crystal	symmetry	system	theory	remark	result
MgGe2I6	C2/m	sheet, 2 layers	vdW-DF2	-	theoretical band-gap energy 2.45 eV
PtTeSe4	-	sheet	DFT (r2SCAN)	-	valence band maximum below the vacuum level 5.24 eV
intermetallic Ti2Sn	I4/mmm, #139	neutral O_{i} center, 27-atom host supercell, Sn-rich regime	hybrid DFT (HSE06)	doubtful: it includes the strain energy of another functional's geometry	E_f -4.63 eV
intermetallic Ta3Cr8Ga	P3m1, #156	neutral v_{Ta} center (next to 12 Cr, 3 Ga and 1 Ta), pure-element reservoirs, 36-atom supercell	r2SCAN-L	doubtful: it includes the strain energy of another functional's geometry	E_f 4.78 eV